formula, symmetry, system, method, remark, result
potassium gold iodide K5AuI4, I4/mmm, "neutral K vacancy (VK) (next to 4 Au and 2 I), 30-atom supercell", r2SCAN, -, calculated occupied-unoccupied gap 0.000 eV
Hf3ZrS5Te3, Pm, -, HSE06+D3(BJ), -, calculated occupied-unoccupied gap 0.019 eV
Ga2Al4P3Sb3, P-4m2, "neutral Al vacancy (site 1 of 2), 24-atom cell", HSE06, "doubtful: the moment doesn't fit the electron count, so bands are partly filled on this k-mesh", calculated occupied-unoccupied gap 0.000 eV; total spin magnetic moment of the cell 1.75 μB; maximum local spin moment 0.217 μB
SnGe9Si6, R3m, "neutral Si vacancy (VSi) (site 1 of 6), 48-atom supercell", HSE06, -, calculated occupied-unoccupied gap 0.000 eV
Mg2Cd2ZnTe5, Cm, "Sb substituting for Te (site 1 of 5), 1 in 15", HSE06, -, calculated occupied-unoccupied gap 0.000 eV
NbAsO5, P4/n, "Hf replacing Nb (HfNb), substitution level 1/4", r2SCAN+rVV10, doubtful: the cell's symmetry or starting geometry may have kept it from a lower structure, calculated occupied-unoccupied gap 0.000 eV
Sr2SeBr2, -, "Te substituting for Br in a sheet, 1 in 14", HSE03, -, calculated occupied-unoccupied gap 1.126 eV; total spin magnetic moment of the cell 1 μB
In4SnSe8, R3m, "Br substituting for Se (next to 3 In), 1 in 16", r2SCAN, -, calculated occupied-unoccupied gap 0.000 eV
SiC, P3m1, "Zn replacing Si (ZnSi) (site 4 of 5), substitution level 1/20", HSE06, -, calculated occupied-unoccupied gap 0.000 eV
η-UO3, -, "Ta replacing U (TaU), substitution level 1/8", r2SCAN, -, calculated occupied-unoccupied gap 1.313 eV
Sn2Ge5Si9, P1, "neutral Si vacancy (VSi) (site 2 of 9), 32-atom supercell", HSE06, -, calculated occupied-unoccupied gap 0.000 eV
Al5P2As3, C2, -, HSE06, -, calculated occupied-unoccupied gap 2.164 eV
In6P2As3Sb, P-4m2, "neutral antisite In on the As sublattice (InAs) (site 2 of 2), 24-atom supercell", r2SCAN+rVV10, "doubtful: the moment doesn't fit the electron count, so bands are partly filled on this k-mesh", calculated occupied-unoccupied gap 0.000 eV
GaAl4B3N8, Cm, "neutral N vacancy (VN) (site 2 of 8), 32-atom supercell", CAM-B3LYP, -, calculated occupied-unoccupied gap 3.521 eV; total spin magnetic moment of the cell 1 μB; maximum local spin moment 0.152 μB
orthorhombic MgSiO3 perovskite, -, "Te replacing Mg (TeMg), substitution level 1/8", r2SCAN+rVV10, -, calculated occupied-unoccupied gap 2.288 eV
rh-In2O3, -, "Au replacing In (AuIn), Au doping level: 3.57%", r2SCAN, -, calculated occupied-unoccupied gap 0.673 eV
strontium hafnium oxide SrHfO3, Cmcm, "Y replacing Sr (YSr) (8-fold site), substitution level 1/8", HSE06, -, calculated occupied-unoccupied gap 0.000 eV
scheelite-type ScVO4, -, "Zn replacing vanadium (Zn_V), substitution level 1/4", HSE12s, -, calculated occupied-unoccupied gap 0.028 eV; total spin magnetic moment of the cell 3 μB; maximum local spin moment 0.808 μB
SbGaSe2Te, -, "Br substituting for Se (2-fold site) in a sheet, 1 in 8", LDA, -, calculated occupied-unoccupied gap 0.000 eV
InGa6As7, I-4m2, "Sb substituting for As (site 4 of 4), 1 in 35", vdW-DF3-opt1, -, calculated occupied-unoccupied gap 0.017 eV
GeSi7, Pmn21, "neutral Si vacancy (VSi) (site 6 of 7), 32-atom supercell", HLE17, -, calculated occupied-unoccupied gap 0.000 eV
lanthanum nickel oxide La2Ni2O5, C2/c, "Au replacing Ni (AuNi) (6-fold site), substitution level 1/8", EV93, -, calculated occupied-unoccupied gap 0.162 eV
Hg6ZnSe3Te4, Cm, "neutral Te vacancy (site 1 of 4), 42-atom cell", HSE06, -, calculated occupied-unoccupied gap 0.037 eV
hafnium tin oxide HfSnO4, Pmn21, "N replacing O (NO) (next to 2 Hf and 1 Sn), N doping level: 12.5%", LDA, -, calculated occupied-unoccupied gap 0.000 eV
magnesium nickel oxide MgNi4O8, R-3m, "Se replacing O (SeO) (3-fold site), substitution level 1/16", SCAN, not the ground state, calculated occupied-unoccupied gap 0.189 eV
NaCl-type GaN, -, "Fe replacing Ga (FeGa), substitution level 1/27", HSE06, -, calculated occupied-unoccupied gap 1.816 eV
CdHg3STe3, Amm2, -, PBEsol, -, calculated occupied-unoccupied gap 0.000 eV
MoSTe, P3m1, "neutral H interstitial, 36-atom cell", HSE06, -, calculated occupied-unoccupied gap 0.000 eV; total spin magnetic moment of the cell 1 μB; maximum local spin moment 0.579 μB
As4Se3, R-3m, "S replacing Se (SSe) (6-fold site), substitution level 1/21", HSE06+D3(BJ), -, calculated occupied-unoccupied gap 0.019 eV
In3AlAs2Sb2, Cm, "Ge substituting for Sb (site 1 of 4), 1 in 8", HSE06, -, calculated occupied-unoccupied gap 0.000 eV
stannite Cu2HgSiTe4, -, -, AM05, -, calculated occupied-unoccupied gap 0.000 eV
cesium vanadium oxide Cs2V5O13, I4mm, "Cl replacing O (Cl_O) (site 4 of 4), substitution level 1/26", r2SCAN+D3(BJ), -, calculated occupied-unoccupied gap 0.677 eV